First-principles data

Task: estimate the PET-OMat-S (machine-learned potential) result for Ba2BiH2Mg2Sb in P2_1/m (m/n superlattice, m = 2, n = 2).
Answer: ΔE_f -0.7 eV atom⁻¹

Q: What does rev-vdW-DF2 give for Al2Br2SSe in Pm?
A: The bulk modulus K is 26 GPa.

Task: estimate the optPBE-vdW result for Mg2CoCd3 in R-3m.
Answer: magnetic moment per atom 0.1 μ_B/atom

Q: What does SevenNet-0 (machine-learned potential) give for TaPt2Ni in I4/mmm?
A: The mean atomic volume is 15 Å³ per atom.